Formula & Symmetry & Case & Method & Lattice constant a [Å] & b lattice parameter [Å] & c-axis lattice parameter [Å] & D_calc [g/cm3] & avg. NN distance rNN [Å] & Shortest Lu–neighbor distance in the first coordination shell [Å] \\
\hline
Lu1 O1 P1 V1 & Pmma & -1% biaxial strain parallel to (100) & DFT-HSE06 & 5.663 & 4.070 & 5.879 & 6.689 & 2.233 & 2.086 \\